First-principles data

the gas-phase abstraction Ir(acac)(cod) + CH3 → Ir(cyclo[CH2CH2CHCHCH2CHCHCH])(acac) + CH4, acac: acetylacetonate, cod: 1,5-cyclooctadiene by ωB97X-D3(BJ) -> Hirshfeld stockholder charge on the first product's iridium atom 0.20 e, C-H distance (new bond, second product) 1.10 Å, Mayer bond index for the C-H bond formed in the second product 1.00, Hirshfeld charge of the carbon atom in the second product -0.17 e